DFT results

We ran GGA-PBE on manganese ruthenium cobalt silicide (MnRuCo2Si2) (P-3m1) and found that its mass per unit volume is 7.728 g/cc, its mean NN distance is 2.420 Å, its unit-cell parameter a is 3.988 Å, its lattice constant c is 5.150 Å and its average distance from the Si site to its 11 nearest neighbors is 2.558 Å.
We ran GGA-PBE on potassium manganese hydride (KMnH3) (Pm-3m) (ferromagnetic (110) planes stacked antiferromagnetically) and found that its magnetization M is 0.00 μ_B/atom.